Calculated properties

formula & symmetry & case & functional & remark & result \\
\hline
L12 Pt₃Mn & Pm3̄m & 4f core orbital of platinum, reference: platinum, in space group 225 & DFT (r2SCAN) & - & electron binding energy with the Fermi level taken as zero 71.34 eV; core-level shift (CLS) 0.27 eV; initial-state CLS -0.05 eV; final-state contribution to the core-level shift 0.33 eV \\
trigonal Zn₂Sr₂O₂TeSe & P3m1 & - & DFT (r2SCAN) & - & longitudinal piezoelectric e constant maximised over direction 0.44 C m⁻²; largest longitudinal piezoelectric charge coefficient 6.4 pC/N; maximum piezoelectric strain constant in shear 14.0 pC/N; magnitude of the hydrostatic piezoelectric coefficient dh 2.1 pC/N; maximum longitudinal g coefficient 63.5 mV m/N; maximum piezoelectric coupling k² for the thickness mode 2.0 % \\
tetragonal MgAg₂GeS₄ & I4̄ & hole transport & r²SCAN + spin-orbit coupling & - & thermopower at 300 K for a doping level of 1e+18 cm⁻³ 726 μV/K; thermopower at 300 K for a doping level of 1e+19 cm⁻³ 528 μV/K; thermopower at 300 K for a doping level of 1e+20 cm⁻³ 334 μV/K; thermopower at 300 K for a doping level of 1e+21 cm⁻³ 152 μV/K \\
Ca5As4 & Cmce & - & r²SCAN + spin-orbit coupling & The undoped crystal's own electrons and holes change the coefficient by 10 μV/K or more up to 10¹⁹ per cm³ at 600 K and up to 10²⁰ at 900 K, and the second set's often at heavier doping and lower temperature too. Those values, of which some even have their sign reversed, hang on the gap, and on giving electrons and holes the same relaxation time. r2SCAN usually makes a gap too narrow. HSE06 gives these bands a gap of 0.80 eV & S (undoped, 300 K) -4 μV/K; S (undoped, 600 K) -49 μV/K; S (undoped, 900 K) -74 μV/K \\